Task: estimate the r²SCAN+rVV10 result for the band of the O-H stretch of weakly hydrogen-bonded OH bonded to Si (4 modes per cell) at the reacting site before the step O-MoOCl3* + NH3 → O-MoOCl2(NH2)* + HCl (earlier: MoOCl4 binds at O-H and loses Cl as HCl) on hydroxylated (101) face of α-cristobalite SiO2 with 4.9 OH nm⁻² present as single silanols (1.6 nm² per periodic cell) (remark: not checked against measurements).
Answer: infrared intensity (per cell, field normal to the surface) 130 km/mol